Calculated properties

When Ta substituting for W in a sheet of WTe2 (8.33% Ta) is calculated with GGA-PBEsol, the z_max − z_min of the atomic positions is 3.661 Å, the average distance from the dopant site to its 6 nearest neighbors is 2.751 Å and the relative change in area per atom is 0.551 %. We ran DFT-LDA on a fluorine-on-oxygen substitution (site 5 of 5) in monoclinic Y₂GeSiO₇ (Cm) (substitution level 1/21) and found that its theoretical largest E_g near the Fermi energy is 2.784 eV and its theoretical HOMO-LUMO energy gap ΔE_HL is 0.263 eV. When a neutral mercury self-interstitial in monoclinic Ba₂Pd₇Hg₃O₁₄ (C2/m) (26-atom simulation cell, with respect to the elemental phases) is calculated with GGA-PBE, the formation energy E_f is 2.1 eV. Experiment gives HfO2 (phase not stated) a formation enthalpy of -271.5 kcal/mol, or -3.924 eV/atom (298 K). When tetragonal HfO₂ is calculated with r2SCAN meta-GGA, the E_form is -3.8 eV/atom. We ran HSE06 hybrid DFT on a neutral P interstitial in AlB3P4 (P-43m) (32-atom cell) and found that its theoretical largest E_g near the Fermi energy is 0.600 eV, its theoretical HOMO-LUMO energy gap ΔE_HL is 0.600 eV, its total magnetization of the cell is 0.999 μB and its max. atomic spin moment m_s is 0.160 μB. We ran PBE+D3(BJ) on Mo3VS8 (Imm2) (remark: doubtful) and found that its average DOS within approximately ±0.4 eV of the Fermi level is 0.243 states/eV per atom. We ran GGA-PBE on a (010)-oriented surface of monoclinic AlBN₂ (Cm) (8.2 Å thick) and found that its E_vac − E_VBM is 4.8 eV. When monoclinic ordered Sb₂Se₀.₇₅S₂.₂₅ (Pm) is calculated with PBE+D3(BJ), the m_e* is 0.42 m_e. When the (110) surface of B2 CoAl (Pm-3m) (5.9 Å film) is calculated with DFT-LDA, the average DOS within approximately ±0.2 eV of the Fermi level is 0.808 states/eV per atom. When a (010)-oriented surface of orthorhombic ordered Ta₀.₄Nb₀.₆N (Amm2) (14.8 Å thick) is calculated with GGA-PBE, the surface energy σ is 3.1 J/m^2. When a (001)-oriented surface of rutile-type WO₂ (6.7 Å thick) is calculated with DFT-LDA (remark: doubtful: it includes the strain energy of another functional's geometry), the surface energy σ is 2.1 J/m^2. When a bismuth-on-lead substitution in orthorhombic Au₂PbP₂ (Cmcm) (substitution level 1/6) is calculated with GGA-PBEsol, the energy of substitution is 0.0 eV.